Computed values

crystal	system	functional	remark	ΔE_vac relative to the adsorbate-free surface [eV]
α-cristobalite SiO₂(101) slab with single (Q3) silanols at a coverage of 4.9 nm⁻²	intact adsorbed AlMe2Cl, adsorbate coverage of 0.61 per nm²	r2SCAN on r2SCAN+rVV10 geometries	-	0.23
monoclinic HfO₂(001) hydroxylated to 7.6 bridged OH groups/nm²	adsorbed product of the step O-H* + Hf(NMe2)4 → O-Hf(NMe2)3* + HNMe2, adsorbate coverage of 0.95 per nm²	r2SCAN on r2SCAN+rVV10 geometries	the product may have lower forms	-0.42
H-terminated Si(100)-(2×1) (one H per dimer atom)	reacted acetone (turned into C3H7O (with H from the slab, on Si)), adsorbate coverage of 0.85 per nm²	r2SCAN on r2SCAN+rVV10 geometries	other products may be lower	-0.13
GaAs(110), with one OH on each top Ga and one H on each top As	adsorbed product of the step O-H* + MoO2Cl2 → O-MoO2Cl* + HCl, coverage 0.74 per nm²	r2SCAN on r2SCAN+rVV10 geometries	the surface is metastable, as it has a lower form; the product may have lower forms	0.32